Simulation summary

r2SCAN+U run on LiCdWF8 (I-4) finished: TCW = -1.4 K